The etch step (*Si)2(*SiH)Si(NH2) + H2O(g) + H2O(g) → (*Si)(*SiH)Si(NH2)(OH) + *SiH + H2O(g) (H2O breaking the Si-Si back bond, with a second H2O as the proton's relay) on (100)-oriented silicon (2×1 surface, 1 NH2 + 1 H on each dimer, all NH2 on one side of the dimer row) (1.18 nm² cell) was studied in transition-state theory on HSE06-D3(BJ)//r2SCAN+rVV10 (remark: r2SCAN+rVV10 missed its lab check on barriers), where its log₁₀ of the surface reaction rate constant k (s⁻¹) from the adsorbed state at 25 °C equals -18.6, its log₁₀ of the surface reaction rate constant k (s⁻¹) from the adsorbed state at 250 °C equals -5.8 and its log₁₀ of the surface reaction rate constant k (s⁻¹) from the adsorbed state at 600 °C equals 1.0.